DFT results

tetragonal Sc2RuHg in P4/mmm was studied in r²SCAN, where its net magnetic moment μ equals 0.0 μB per atom. Within HSE06, cubic In3GaSb4 in P-43m is found to have a net magnetic moment μ of 0.0 μB per atom.